DFT results

* RbSeF$_{5}$ (space group Pnma): r2SCAN root mean square displacement (RMSD) of F along the crystallographic a axis at 298 K 0.200 Å, rms displacement of F along the b axis at 298 K 0.190 Å, 298 K rms displacement ⟨u_c²⟩^(1/2) of fluorine atoms 0.184 Å
* Ga2SeS2 (space group Imm2): r2SCAN root mean square displacement (RMSD) of S along the crystallographic a axis at 298 K 0.093 Å, rms displacement of S along the b axis at 298 K 0.107 Å, 298 K rms displacement ⟨u_c²⟩^(1/2) of sulfur atoms 0.099 Å
* SnMn$_{2}$PbO$_{8}$ (space group Cmmm): r²SCAN+U root mean square displacement (RMSD) of Sn along the crystallographic a axis at 298 K 0.062 Å, rms displacement of Sn along the b axis at 298 K 0.061 Å, 298 K rms displacement ⟨u_c²⟩^(1/2) of tin atoms 0.047 Å, root mean square displacement (RMSD) of O along the crystallographic a axis at 298 K 0.080 Å, rms displacement of O along the b axis at 298 K 0.089 Å, 298 K rms displacement ⟨u_c²⟩^(1/2) of oxygen atoms 0.065 Å
* gamma-Ca2SiO4 (space group Pnma): r2SCAN root mean square displacement (RMSD) of Ca along the crystallographic a axis at 298 K 0.086 Å, rms displacement of Ca along the b axis at 298 K 0.078 Å, 298 K rms displacement ⟨u_c²⟩^(1/2) of calcium atoms 0.079 Å, root mean square displacement (RMSD) of Si along the crystallographic a axis at 298 K 0.072 Å, rms displacement of Si along the b axis at 298 K 0.069 Å, 298 K rms displacement ⟨u_c²⟩^(1/2) of silicon atoms 0.060 Å
* Fe$_{2}$Ba$_{2}$OS$_{2}$F$_{2}$ (space group I4/mmm): r2SCAN 298 K rms displacement ⟨u_c²⟩^(1/2) of sulfur atoms 0.089 Å, root mean square atomic displacement (S, ⊥ c, 298 K) 0.093 Å, 298 K rms displacement ⟨u_c²⟩^(1/2) of fluorine atoms 0.110 Å, root mean square atomic displacement (F, ⊥ c, 298 K) 0.102 Å
* La3VO5(OH)3 (space group P21/m): r²SCAN+U root mean square displacement (RMSD) of La along the crystallographic a axis at 298 K 0.078 Å, rms displacement of La along the b axis at 298 K 0.077 Å, 298 K rms displacement ⟨u_c²⟩^(1/2) of lanthanum atoms 0.071 Å, root mean square displacement (RMSD) of V along the crystallographic a axis at 298 K 0.065 Å, rms displacement of V along the b axis at 298 K 0.079 Å, 298 K rms displacement ⟨u_c²⟩^(1/2) of vanadium atoms 0.073 Å
* VY$_{2}$O$_{5}$ (space group C2/c): r²SCAN+U root mean square displacement (RMSD) of O along the crystallographic a axis at 298 K 0.096 Å, rms displacement of O along the b axis at 298 K 0.100 Å, 298 K rms displacement ⟨u_c²⟩^(1/2) of oxygen atoms 0.101 Å
* Mg$_{2}$CaF$_{6}$ (space group C2/m): r2SCAN root mean square displacement (RMSD) of F along the crystallographic a axis at 298 K 0.113 Å, rms displacement of F along the b axis at 298 K 0.117 Å, 298 K rms displacement ⟨u_c²⟩^(1/2) of fluorine atoms 0.118 Å
* VBa$_{2}$S$_{3}$F$_{2}$ (space group Pnma): r2SCAN root mean square displacement (RMSD) of S along the crystallographic a axis at 298 K 0.112 Å, rms displacement of S along the b axis at 298 K 0.111 Å, 298 K rms displacement ⟨u_c²⟩^(1/2) of sulfur atoms 0.127 Å, root mean square displacement (RMSD) of F along the crystallographic a axis at 298 K 0.112 Å, rms displacement of F along the b axis at 298 K 0.116 Å, 298 K rms displacement ⟨u_c²⟩^(1/2) of fluorine atoms 0.116 Å
* Na2Mn(SO4)2·2H2O (space group P21/c): r²SCAN+U root mean square displacement (RMSD) of H along the crystallographic a axis at 298 K 0.176 Å, rms displacement of H along the b axis at 298 K 0.157 Å, 298 K rms displacement ⟨u_c²⟩^(1/2) of hydrogen atoms 0.180 Å, root mean square displacement (RMSD) of S along the crystallographic a axis at 298 K 0.099 Å, rms displacement of S along the b axis at 298 K 0.102 Å, 298 K rms displacement ⟨u_c²⟩^(1/2) of sulfur atoms 0.090 Å
* KInSe$_{2}$O$_{6}$ (space group Pnma): r2SCAN root mean square displacement (RMSD) of Se along the crystallographic a axis at 298 K 0.093 Å, rms displacement of Se along the b axis at 298 K 0.088 Å, 298 K rms displacement ⟨u_c²⟩^(1/2) of selenium atoms 0.109 Å, root mean square displacement (RMSD) of O along the crystallographic a axis at 298 K 0.124 Å, rms displacement of O along the b axis at 298 K 0.110 Å, 298 K rms displacement ⟨u_c²⟩^(1/2) of oxygen atoms 0.133 Å
* matlockite (PbClF) (space group P4/nmm): r2SCAN 298 K rms displacement ⟨u_c²⟩^(1/2) of lead atoms 0.127 Å, root mean square atomic displacement (Pb, ⊥ c, 298 K) 0.117 Å, 298 K rms displacement ⟨u_c²⟩^(1/2) of chlorine atoms 0.124 Å, root mean square atomic displacement (Cl, ⊥ c, 298 K) 0.126 Å, 298 K rms displacement ⟨u_c²⟩^(1/2) of fluorine atoms 0.117 Å, root mean square atomic displacement (F, ⊥ c, 298 K) 0.118 Å
* CuCd$_{2}$P$_{2}$O$_{8}$ (space group P-1): r2SCAN root mean square displacement (RMSD) of Cu along the crystallographic a axis at 298 K 0.076 Å, rms displacement of Cu along the b axis at 298 K 0.087 Å, 298 K rms displacement ⟨u_c²⟩^(1/2) of copper atoms 0.101 Å, root mean square displacement (RMSD) of Cd along the crystallographic a axis at 298 K 0.108 Å, rms displacement of Cd along the b axis at 298 K 0.091 Å, 298 K rms displacement ⟨u_c²⟩^(1/2) of cadmium atoms 0.090 Å
* SnZnSbAs (space group Cc): r²SCAN+rVV10 root mean square displacement (RMSD) of Zn along the crystallographic a axis at 298 K 0.120 Å, rms displacement of Zn along the b axis at 298 K 0.121 Å, 298 K rms displacement ⟨u_c²⟩^(1/2) of zinc atoms 0.120 Å, root mean square displacement (RMSD) of Sn along the crystallographic a axis at 298 K 0.105 Å, rms displacement of Sn along the b axis at 298 K 0.106 Å, 298 K rms displacement ⟨u_c²⟩^(1/2) of tin atoms 0.104 Å
* InLaS$_{3}$ (space group Pnma): r2SCAN root mean square displacement (RMSD) of La along the crystallographic a axis at 298 K 0.098 Å, rms displacement of La along the b axis at 298 K 0.078 Å, 298 K rms displacement ⟨u_c²⟩^(1/2) of lanthanum atoms 0.093 Å, root mean square displacement (RMSD) of In along the crystallographic a axis at 298 K 0.098 Å, rms displacement of In along the b axis at 298 K 0.092 Å, 298 K rms displacement ⟨u_c²⟩^(1/2) of indium atoms 0.085 Å
* MnSrSbF (space group P4/nmm): r2SCAN 298 K rms displacement ⟨u_c²⟩^(1/2) of fluorine atoms 0.112 Å, root mean square atomic displacement (F, ⊥ c, 298 K) 0.107 Å
* Cs2LiPO4 (space group Cmc21): r2SCAN root mean square displacement (RMSD) of P along the crystallographic a axis at 298 K 0.086 Å, rms displacement of P along the b axis at 298 K 0.117 Å, 298 K rms displacement ⟨u_c²⟩^(1/2) of phosphorus atoms 0.100 Å, root mean square displacement (RMSD) of O along the crystallographic a axis at 298 K 0.114 Å, rms displacement of O along the b axis at 298 K 0.144 Å, 298 K rms displacement ⟨u_c²⟩^(1/2) of oxygen atoms 0.124 Å
* Ba$_{2}$YC$_{2}$O$_{6}$F$_{3}$ (space group Pbcn): r2SCAN root mean square displacement (RMSD) of Ba along the crystallographic a axis at 298 K 0.096 Å, rms displacement of Ba along the b axis at 298 K 0.089 Å, 298 K rms displacement ⟨u_c²⟩^(1/2) of barium atoms 0.083 Å, root mean square displacement (RMSD) of Y along the crystallographic a axis at 298 K 0.077 Å, rms displacement of Y along the b axis at 298 K 0.084 Å, 298 K rms displacement ⟨u_c²⟩^(1/2) of yttrium atoms 0.075 Å
* BiBaSbO$_{6}$ (space group P-31c): r2SCAN 298 K rms displacement ⟨u_c²⟩^(1/2) of oxygen atoms 0.106 Å, root mean square atomic displacement (O, ⊥ c, 298 K) 0.100 Å
* Sn$_{2}$CaSrO$_{6}$ (space group Pmn2$_{1}$): r2SCAN root mean square displacement (RMSD) of Sr along the crystallographic a axis at 298 K 0.077 Å, rms displacement of Sr along the b axis at 298 K 0.079 Å, 298 K rms displacement ⟨u_c²⟩^(1/2) of strontium atoms 0.077 Å, root mean square displacement (RMSD) of Ca along the crystallographic a axis at 298 K 0.091 Å, rms displacement of Ca along the b axis at 298 K 0.081 Å, 298 K rms displacement ⟨u_c²⟩^(1/2) of calcium atoms 0.083 Å
* CdMg$_{2}$S$_{3}$ (space group Fdd2): r2SCAN root mean square displacement (RMSD) of S along the crystallographic a axis at 298 K 0.112 Å, rms displacement of S along the b axis at 298 K 0.108 Å, 298 K rms displacement ⟨u_c²⟩^(1/2) of sulfur atoms 0.109 Å
* ZnBa$_{2}$SbAs (space group P2$_{1}$/m): r²SCAN+rVV10 root mean square displacement (RMSD) of Ba along the crystallographic a axis at 298 K 0.143 Å, rms displacement of Ba along the b axis at 298 K 0.108 Å, 298 K rms displacement ⟨u_c²⟩^(1/2) of barium atoms 0.116 Å, root mean square displacement (RMSD) of Zn along the crystallographic a axis at 298 K 0.119 Å, rms displacement of Zn along the b axis at 298 K 0.124 Å, 298 K rms displacement ⟨u_c²⟩^(1/2) of zinc atoms 0.128 Å
* TaHfScO$_{6}$ (space group P4$_{2}$nm): r2SCAN 298 K rms displacement ⟨u_c²⟩^(1/2) of scandium atoms 0.058 Å, root mean square atomic displacement (Sc, ⊥ c, 298 K) 0.070 Å, 298 K rms displacement ⟨u_c²⟩^(1/2) of hafnium atoms 0.054 Å, root mean square atomic displacement (Hf, ⊥ c, 298 K) 0.065 Å, 298 K rms displacement ⟨u_c²⟩^(1/2) of tantalum atoms 0.052 Å, root mean square atomic displacement (Ta, ⊥ c, 298 K) 0.059 Å
* zinc monoarsenide (space group P-1): r2SCAN root mean square displacement (RMSD) of Zn along the crystallographic a axis at 298 K 0.120 Å, rms displacement of Zn along the b axis at 298 K 0.116 Å, 298 K rms displacement ⟨u_c²⟩^(1/2) of zinc atoms 0.158 Å, root mean square displacement (RMSD) of As along the crystallographic a axis at 298 K 0.112 Å, rms displacement of As along the b axis at 298 K 0.107 Å, 298 K rms displacement ⟨u_c²⟩^(1/2) of arsenic atoms 0.111 Å